isolated Co adatom on Ti(0001) under 3% biaxial tensile strain / PBEsol (remark: the adatom is metastable, as it's lower once it enters or rearranges the surface; functionals disagree on its spin) / shortest adatom–Ti bond length at the global-minimum site: 2.26 angstrom / vertical distance above the outermost atom of the clean surface, at the minimum-energy site: 1.50 angstrom / absolute value of the Hirshfeld-projected spin moment on the adatom, most stable site: 0.03 Bohr magnetons